First-principles data

crystal & space group & theory & result \\
\hline
Sr2Ni(PO4)2 & P21/c & r²SCAN+U shifted to the HSE06 gap & refractive index at long wavelengths 1.65; electronic permittivity 2.73; refractive index at 589 nm 1.67; birefringence at long wavelengths 0.012; birefringence at 589 nm 0.013; Abbe number 69 \\
C13H14Br2 & P-1 & r²SCAN + SOC & valence spin splitting 0.00 meV; valence spin splitting coefficient α 0.00 eV Å; conduction spin splitting 0.00 meV; conduction spin splitting coefficient α 0.00 eV Å \\